Computed values

Crystal	Space group	Case	Method	Remark	Result	measured
Cu2 Hg1 S2 Te2 Zr1	C2, No. 5	-	HSE	-	computed direct gap E_g,dir 1.136 eV	-
Au2 In5 Sb1 Sn1	Imm2, No. 44	-	GGA-PBEsol	-	formation energy -0.10 eV/atom	-
Cs1 F6 Hg1 Sc1	P312, No. 149	-	r²SCAN	-	conduction-band effective mass 0.95 m0	-
MnP-type nickel monosilicide	Pnma, No. 62	+2.25% shear strain between [001] and [010]	LDA	-	computed energy gap 0.00 eV	unstrained NiSi (Pnma): band gap 0 eV (metallic, no gap)
Mo3 S8 W1	Imm2, No. 44	-	r2SCAN+D3(BJ)-ATM	doubtful	conduction-band effective mass 0.63 m0	-
Cu3 O4 Pb1	Pc, No. 7	-	GGA-PBEsol	-	cell volume per atom 12.3 Å³ per atom	-
As4 Co4 Se1 Te3	R3, No. 146	-	MACE-MPA-0 (machine-learned potential)	-	lowest zone-center optical phonon frequency (negative if imaginary) 97.37 cm-1	-
Pb1 Se2 Zn1	I-42d, No. 122	-	HSE	-	computed energy gap 1.53 eV	-